First-principles data

Calculations on WAlO4 [Immm] (at 5 GPa) with r2SCAN meta-GGA (remark: doubtful: the cells may differ in a second way, such as a distortion that only some of them made, so their differences needn't come from the stated change) yield a density of states within about 0.4 eV of the Fermi level of 0.200 states/eV per atom.
With r2SCAN meta-GGA, we obtain for WCrNi6 [Pmm2] (-2% uniaxial strain along [010]) a density of states within about 0.4 eV of the Fermi level of 0.820 states/eV per atom and a largest spin moment on one atom of 2.567 μB.
Calculations on La$_2$YIn$_3$S$_6$ [C2/m] ((010)-plane biaxial strain: +2.25%, cell clamped out of plane) with HSE06 hybrid DFT yield a calculated smallest direct gap of 2.361 eV, a hole mass (harmonic mean over directions) of 0.359 m_e, an energy relative to the unstrained cell of 7.881 meV/atom and a mean in-plane stress, positive in tension of 2.027 GPa.
Calculations on SiSe [P63mc] with DFT-LDA yield a formation energy of 0.22 eV per atom.
Calculations on W$_5$Mo$_4$Fe [P4/mmm] with DFT (PBEsol) yield a volume of 15.1 Å³ per atom.
Calculations on InScN$_2$ [P3m1] with DFT (PBEsol) yield a volume of 13.9 Å³ per atom.
With HSE06 hybrid DFT, we obtain for TaPd [P4/nmm] (ε = +2% along [100], all other strain components zero) a calculated band gap of 0.00 eV.
Calculations on CrIr$_3$ [Pm$\bar{3}$m] with PBEsol+DMFT yield a largest lasting moment of a d shell in the paramagnet of 0.961 μB, a largest instantaneous moment of a d shell of 2.245 μB and a mass enhancement of the quasiparticles of 1.671.